Computed values

| formula | case | functional | remark | initial-state Zn 1s binding-energy shift (relative to its element's mean in the defect-free film) [eV] | initial-state Zn 1s binding-energy shift (relative to the same atom without the defect) [eV] |
|---|---|---|---|---|---|
| amorphous InGaZnO₄ with a low mass density of 5.53 g cm⁻³ | Zn atom (bonded to 4 O; 3.21 Å from the defect) at an O vacancy holding two H (charge +2; as one H on metal and a hydroxyl; the missing O was bonded to 1 In, 1 Ga and 1 Zn; nearest metals Zn at 1.9 Å, In at 2.1 Å, Ga at 2.7 Å, Zn at 3.4 Å and Zn at 3.4 Å) | DFT-r2SCAN | not checked against measurements; a learned potential made the glass; without the cell's charged background, about 0.2 eV higher per unit of positive charge; with the core hole its sign may differ | 0.26 | 0.13 |